Computed values

Rb4ZrTiAs4 (rubidium zirconium titanium arsenide) (space group I222) was studied in DFT (PBEsol), where its bulk modulus equals 22 GPa.
Within r2SCAN+rVV10, H4GeNCl3 (space group R3) is found to have a bulk modulus of 13 GPa.
Within MACE-MPA-0 (machine-learned potential), In4N2AsSb (space group P3m1) is found to have a bulk modulus of 58 GPa.
ZrMnCoSn intermetallic (space group F-43m) was studied in BEEF-vdW, where its bulk modulus equals 160 GPa.
SrPdAs (strontium palladium arsenide) (space group P-6m2) was studied in SOGGA, where its bulk modulus equals 74 GPa.
V2NbIr3 intermetallic (space group P4/mmm) was studied in DFT (PBEsol), where its bulk modulus equals 294 GPa.
Within MACE-MPA-0 (machine-learned potential), Pt2GaS3 (space group Cm) is found to have a bulk modulus of 103 GPa.
Within HSE06 hybrid DFT, MgNa2SnTe4 (magnesium sodium tin telluride) (space group I-4) (remark: doubtful: it relaxed to a cell whose proportions differ from the given one's by over 8%) is found to have a bulk modulus of 20 GPa.